According to r2SCAN+rVV10, triclinic HgIn6Te4(10-2) (P-1) has a specific surface energy of 0.43 J/m^2.
According to r2SCAN+U, the (011) surface of AlWO4 (Pmn21) (remark: may be polar) has a specific surface energy of 1.12 J/m^2.
At the r2SCAN level, rhombohedral Sc3ON(2-1-13) (R-3) shows a specific surface energy of 1.35 J/m^2.
According to r2SCAN, tetragonal ZnPt4S5(105) (I-4m2) (remark: may be polar) has a specific surface energy of 0.93 J/m^2.
At the r2SCAN level, the (11-20) surface of Ca3Mg6Sn2Si3 (P63/m) shows a specific surface energy of 0.82 J/m^2.
At the r2SCAN+rVV10 level, rhombohedral ZnAs2Cl2(0001) (R-3m) shows a specific surface energy of 0.12 J/m^2.
According to r2SCAN, monoclinic AlBS3(010) (Cc) (remark: may be polar) has a specific surface energy of 0.37 J/m^2.
At the r2SCAN level, triclinic barium orthotellurate(1-10) (P-1) shows a specific surface energy of 0.94 J/m^2.